DFT results

| formula | symmetry | system | theory | remark | result |
|---|---|---|---|---|---|
| W₃TcSi₈ | Cmcm | - | r2SCAN | - | net magnetization 0.00 μB per atom |
| Ba₃Ge₂Si₂Te | P2₁/m | - | DD-r2SCANH with spin-orbit coupling | - | difference between the lowest direct and fundamental band gaps (E_dir − E_g) in DD-r2SCANH 0.06 eV |
| Li₄SrO | P4/nmm | (1 1 0) surface | PET-MAD, on structures that it relaxed and DFT didn't | on (110), N next to Sr, H to O | E_ads(dissociated NH₃, adjacent fragments, MLIP//MLIP) -0.08 eV |
| Cd₆Te₅S | P4̄2₁m | (1 0 3) surface | r2SCAN+rVV10 | - | surface energy 0.38 J m⁻² |
| OsW11O36 | P4mm | - | HSE06 | the magnetic order is undecided | net magnetization 0.04 μB per atom |
| Sr₉Ge₂S₈ | P2 | - | r2SCAN | - | elastic shear modulus 23 GPa; elastic modulus (E) 57 GPa |
| schafarzikite (FeSb₂O₄) | - | ion: Cu, by: interstitial, directions: 1 | a search for hops corrected in HSE06 (with a learned potential, which alone relaxed some or all structures) | here with no correction for the supercell's size | HSE06 migration barrier of interstitial Cu along the lowest-energy path 0.25 eV |
| Hf₄Zr₁₂C₁₅ | Im3̄m | - | r2SCAN | - | K_0 222 GPa |